Computed values

orthorhombic NbO4W in Cmmm, sheared by +2.25% between the [001] and [100] axes | PBEsol | average nearest-neighbor distance ⟨d_NN⟩: 1.992 Å | min. O–1NN distance: 1.957 Å | longest O–X distance (X = first-shell neighbor): 2.075 Å
RbSr3AsSe2 in P4/mmm, -3% biaxial strain in the (001) plane, other dimensions held | r2SCAN | average nearest-neighbor distance ⟨d_NN⟩: 3.087 Å | min. As–1NN distance: 3.076 Å | longest As–X distance (X = first-shell neighbor): 3.152 Å
monoclinic La3O6Sc in Cm, in the La3YO6 lattice | PBE | average nearest-neighbor distance ⟨d_NN⟩: 2.271 Å | Sc-site bond length averaged over the 7 nearest neighbours: 2.510 Å
hexagonal AlTi in P-6m2, biaxially strained by +2% in the (0001) plane, cell otherwise fixed | PBE | average nearest-neighbor distance ⟨d_NN⟩: 2.877 Å | min. Ti–1NN distance: 2.877 Å | longest Ti–X distance (X = first-shell neighbor): 2.940 Å
2H-SiC in P63mc, +1% uniaxial strain along [0001], other dimensions held | PBE | average nearest-neighbor distance ⟨d_NN⟩: 1.897 Å | min. C–1NN distance: 1.897 Å | longest C–X distance (X = first-shell neighbor): 1.921 Å
tetragonal Ge2MoNiPd2 in P-4m2, -1.6% biaxial strain parallel to (100) | r2SCAN (remark: doubtful: the cells may differ in a second way, such as a distortion that only some of them made, so their differences needn't come from the stated change) | average nearest-neighbor distance ⟨d_NN⟩: 2.459 Å | min. Mo–1NN distance: 2.523 Å | longest Mo–X distance (X = first-shell neighbor): 2.582 Å
TaVN2 in P-6m2, +2% biaxial strain in the (0001) plane, other dimensions held | r2SCAN | average nearest-neighbor distance ⟨d_NN⟩: 2.156 Å | min. V–1NN distance: 2.135 Å | longest V–X distance (X = first-shell neighbor): 2.135 Å
rhombohedral MoN2Zr in R-3m, in the ZrTiN2 lattice | PBEsol | average nearest-neighbor distance ⟨d_NN⟩: 2.185 Å | Mo-site bond length averaged over the 6 nearest neighbours: 2.176 Å
CoNi7Ge4Si4 in Pm, +2% biaxial strain in the (010) plane, other dimensions held | r2SCAN | average nearest-neighbor distance ⟨d_NN⟩: 2.314 Å | min. Si–1NN distance: 2.263 Å | longest Si–X distance (X = first-shell neighbor): 2.772 Å
PSbSe2Te, ultrathin sheet, in the PTeAsSe2 lattice | PBE | average nearest-neighbor distance ⟨d_NN⟩: 2.573 Å | out-of-plane distance between the outermost atoms: 5.992 Å | mean radius of the first coordination shell around the antimony site: 2.850 Å
monoclinic ordered GaTe0.5Se0.5 in Cm, sheared by +4.5% between the [100] and [010] axes | PBE+D3(BJ) | average nearest-neighbor distance ⟨d_NN⟩: 2.532 Å | min. Te–1NN distance: 2.669 Å | longest Te–X distance (X = first-shell neighbor): 2.715 Å
tetragonal Br6CsGe2Rb in P4/mmm, in the CsRbSn2Br6 lattice | PBE | average nearest-neighbor distance ⟨d_NN⟩: 3.074 Å | Ge-site bond length averaged over the 6 nearest neighbours: 2.946 Å